Computed values

Task: estimate the DFT (r2SCAN) result for TaCuTe₂ (P2₁/m, #11).
Answer: mass density 9.240 g/cm3, average nearest-neighbor distance 2.627 angstrom, cell parameter a 6.727 angstrom, lattice constant b 3.847 angstrom, c-axis lattice parameter 7.309 angstrom and β angle of the conventional unit cell 108.3 °

Q: What does hybrid DFT (HSE06) give for chalcopyrite CuAlSe₂ (+3% biaxial strain in the (100) plane, other dimensions held)?
A: The electron effective mass is 0.16 m_0.

Task: estimate the TM result for Ba₂La₂O₅ (P4/mmm, #123) (on the lattice of Ba2Y2O5).
Answer: electron effective mass 0.52 m_0

Task: estimate the DFT (r2SCAN) result for CdHgZn3S5 (R3m).
Answer: mass density 5.070 g/cm3, average nearest-neighbor distance 2.388 angstrom, cell parameter a 3.934 angstrom, c-axis lattice parameter 49.07 angstrom and avg. NN distance at the S site (4 neighbors) 2.429 angstrom

Q: What does DFT (r2SCAN) give for CdZnS₂ (Amm2, #38)?
A: The strong optical absorption onset E_onset at 10 μm⁻¹ is 2.897 eV, the reflectance (589 nm) is 24.47 %, the 589 nm refractive index is 2.957, the extinction coefficient k at 589 nm is 0.047 and the 193 nm refractive index is 2.148.

Task: estimate the OFR2 result for HfCrCN (P3m1, #156) (remark: not the ground state).
Answer: density of states within about 0.2 eV of the Fermi energy 0.291 states/eV per atom, spin polarisation near the Fermi level 6.09 % and largest on-site spin moment 2.378 μ_B

Q: What does rev-vdW-DF2 give for Pt₂S₃Te (P3m1, #156)?
A: The ΔEf is -0.43 eV per atom.

Task: estimate the WC result for Fe6PtPd (Fm-3m) (+1.5% uniaxial strain along [001], other dimensions held).
Answer: net magnetization 2.09 μB/atom

Task: estimate the B3PW91 result for Cu₂CdSiTe₄ (Ama2, #40).
Answer: median photon energy of the optical transitions 4.872 eV

Task: estimate the hybrid DFT (HSE06) result for AgAl₂S₄ (P4̄2m, #111).
Answer: volume 22.2 Å³ per atom

Task: estimate the DFT (PBEsol) result for MgZnGa₂Al₂O₈ (Imm2, #44) (-1.5% biaxial strain in the (001) plane) (remark: doubtful).
Answer: hole eff. mass (directional harmonic avg.) 1.988 m_0

Task: estimate the PET-OMat-S (machine-learned potential) result for Ga₂Al₂As₃Sb (P3m1, #156).
Answer: B0 56 GPa